We ran r2SCAN+rVV10 on hexagonal TlSi3As3 (space group P6_3/m, #176) and found that its formation enthalpy is -0.03 eV per atom. We ran r2SCAN+rVV10 on tetragonal CdZn2Sn3N6 (space group I-42d, #122) and found that its cell volume per atom is 14.0 Å³/atom. We ran r2SCAN+rVV10 on triclinic As6S5 (space group P1, #1) and found that its volumetric mass density is 3.58 g cm⁻³, its E_hull (compound itself excluded from the hull) is 29 meV per atom and its E_coh is 3.19 eV per atom. When the (112) surface of Ca2Zr5N8 (space group C2/m) is calculated with r²SCAN, the surface formation energy is 1.16 J/m2. When monoclinic Y3C4I2 (space group C2/m, #12) is calculated with rev-vdW-DF2, the theoretical electronic band gap is 0.00 eV. We ran r²SCAN on CaTa2O6 (space group P-31m) and found that its formation enthalpy is -3.24 eV per atom. When orthorhombic TaOsIr (space group Pnma, #62) is calculated with r²SCAN, the cell volume per atom is 15.5 Å³/atom. We ran r²SCAN on a (0 1 0)-oriented surface of monoclinic RbBa2AgHg2Se2S2F2 (space group C2/m, #12) (remark: may be polar) and found that its surface formation energy is 0.70 J/m2. When tetragonal Sc9Bi5O5 (space group P4/n, #85) is calculated with r2SCAN+rVV10, the shear modulus G is 43 GPa and the tensile modulus is 112 GPa. We ran HSE on monoclinic LiGdHg7Zn7Se8S8 (space group Cm, #8) and found that its theoretical electronic band gap is 1.48 eV. We ran r2SCAN+rVV10 on TaNbO5 (space group Cm) and found that its formation enthalpy is -3.00 eV per atom. We ran r²SCAN on a (1 1 0)-oriented surface of tetragonal Ru3Si (space group P4/mmm, #123) and found that its surface formation energy is 2.49 J/m2. We ran r2SCAN+U on orthorhombic CaMgMnO4 (space group Pmc2_1, #26) (remark: the magnetic order is undecided) and found that its site magnetic moment (max.) is 2.66 μB, its volume magnetization μ0M is 0.49 T and its min(E_non-FM) − EFM is 0.0 meV per magnetic atom. When triclinic Ga23SbB8N32 (space group P1, #1) is calculated with HSE, the theoretical E_gap with SO coupling is 3.00 eV, the volumetric mass density is 5.58 g cm⁻³ and the E_hull (compound itself excluded from the hull) is 258 meV per atom. When a (0001)-oriented surface of trigonal W2Pt2C (space group P-3m1, #164) (slab: large) is calculated with r²SCAN, the F adsorption energy (r2SCAN) is 0.20 eV. When Ba6Ga10Al2O23(O2) (space group P1) is calculated with r²SCAN, the theoretical electronic band gap is 3.78 eV. We ran G₀W₀@r2SCAN on trigonal Sb2(PO4)2(P2O7) (space group P-3, #147) and found that its theoretical fundamental band gap from G₀W₀ is 4.93 eV. When TlTmHfSe4 (space group P-1) is calculated with r2SCAN+rVV10, the volumetric mass density is 6.95 g cm⁻³ and the E_hull (compound itself excluded from the hull) is 26 meV per atom. When monoclinic BaSnS2 (space group P2_1/c, #14) is calculated with HSE06+D3, the formation enthalpy is -1.45 eV per atom. We ran r²SCAN on V5PtZn2 (space group P-4m2) (remark: the magnetic order is undecided) and found that its magnetization M is 0.05 μB per atom. We ran GW (G₀W₀@r2SCAN) on Sr2PdO3 (space group Immm) and found that its theoretical electronic band gap is 2.17 eV. We ran r2SCAN+rVV10 on zincblende Sn0.5Ge0.5 and found that its elongation of the equilibrium morphology is 1, its flatness of the equilibrium crystal shape is 1, its weighted surface energy of the Wulff shape is 0.98 J/m2, its formation energy of a 5 nm nanoparticle is 0.242 eV per atom, its particle sphericity from the Wulff construction is 0.98 and its {100} Wulff area fraction is 4 %. We ran r²SCAN on tetragonal Ti3Cu4Sn4 (space group P-42m, #111) and found that its magnetization M is 0.00 μB per atom. We ran r²SCAN on a (11-20)-oriented surface of rhombohedral GaSi3C3N (space group R3m, #160) and found that its surface formation energy is 2.84 J/m2. We ran r²SCAN on a (0001)-oriented surface of rhombohedral B2O3 (space group R-3c, #167) and found that its valence band maximum below the vacuum level is 7.54 eV. We ran r²SCAN on orthorhombic CsSmMgSe3 (space group Cmcm, #63) and found that its cell volume per atom is 32.9 Å³/atom. We ran r2SCAN+rVV10 on trigonal C8H (space group P-3m1, #164) and found that its formation enthalpy is 0.03 eV per atom. When ullmannite-type IrSbS (start: r²SCAN) is calculated with G₀W₀@r2SCAN, the min. Eg^dir (G0W0, r2SCAN start) is 2.18 eV and the Eg,dir − Eg (G0W0 on r2SCAN) is 0.17 eV. When the (100) surface of RhTiVO6 (space group P42nm) is calculated with r2SCAN+U, the surface formation energy is 1.18 J/m2. When monoclinic CsCuSnS3 (space group Pm, #6) is calculated with r2SCAN+rVV10, the volumetric mass density is 4.25 g cm⁻³, the E_hull (compound itself excluded from the hull) is 83 meV per atom, the E_coh is 3.64 eV per atom and the density of states at the Fermi energy is 0.02 per eV per atom. We ran r²SCAN on a (3 3 -1)-oriented surface of monoclinic Pd5Tl3 (space group C2/c, #15) and found that its work function Φ is 4.34 eV. When triclinic K5Mo4AsO16 (space group P-1, #2) is calculated with r²SCAN, the theoretical electronic band gap is 3.56 eV.